DFT results

rock-salt magnesium oxide, mercury atom occupying a magnesium lattice site, charge +2, spin 1, about Oh symmetry, nucleus: Mg with 6 O at 2.03 to 2.13 Å, 4.29 Å from the atom with the most spin, mean of 6 alike by r²SCAN on HSE06 geometries (remark: the isotropic part lacks core polarization) => isotropic ²⁵Mg hyperfine coupling a -0.14 MHz, axial ²⁵Mg hyperfine coupling b (A∥ = a + 2b) -0.26 MHz
4H-SiC [P63mc], Mg on Si's site next to Si on C's site, 4H polytype, charge -1, spin 1/2, on the quasi-cubic site of C and the quasi-cubic site of Si, about C3v symmetry, nucleus: Mg with 4 C at 2.03 to 2.41 Å and 4 Si at 2.40 to 2.64 Å, part of the defect, 2.4 Å from the atom with the most spin by DFT-HSE06 (remark: the isotropic part lacks core polarization) => isotropic ²⁵Mg hyperfine coupling a 3.40 MHz, axial ²⁵Mg hyperfine coupling b (A∥ = a + 2b) -2.67 MHz